Simulation summary

r²SCAN gives tetragonal Li5Ba4B30 (space group No. 83) (remark: the magnetic order is undecided) a maximum local moment m_max of 0.06 μ_B, a magnetization of 0.03 T and a magnitude of the spin polarization at the Fermi level of 2 %. r²SCAN+U predicts that AgTiO2 (space group Pmmn) has a maximum local moment m_max of 0.14 μ_B, a magnetization of 0.00 T, a magnitude of the spin polarization at the Fermi level of 16 % and an energy advantage of parallel spin alignment over the best alternative arrangement of 14 meV per magnetic atom. r²SCAN+U gives monoclinic AlV2O4 (space group No. 8) a maximum local moment m_max of 1.84 μ_B, a magnetization of 0.00 T and an energy advantage of parallel spin alignment over the best alternative arrangement of -196 meV per magnetic atom. r²SCAN predicts that cubic Ti7Ga (space group No. 225) has a maximum local moment m_max of 0.60 μ_B, a magnetization of 0.00 T, a magnitude of the spin polarization at the Fermi level of 0.00 % and an energy advantage of parallel spin alignment over the best alternative arrangement of -7 meV per magnetic atom.